PBEsol run on (101) surface of α-cristobalite SiO₂ with 4.9 Q³ silanols/nm², band of the symmetric Mo-Cl stretch of Cl bonded to Mo (one mode per cell) at the reacting site after the step O-H* + MoCl5 → O-MoCl4* + HCl, computational cell 1.6 nm² in area (remark: such values missed their lab check in r2SCAN+rVV10; the product may have lower forms; less sure, as it couples to atoms that were held) finished: harmonic wavenumber = 403 cm^-1